formula & symmetry & case & theory & mean outward shift of the defect site's first shell of neighbours [Å] & largest shift of a host atom [Å] \\
\hline
tetragonal ZnO & I4/mmm, no. 139 & neutral Zn vacancy, 32-atom simulation cell, -0.8% equibiaxial strain parallel to (001) & DFT-PBEsol & 0.144 & 0.158 \\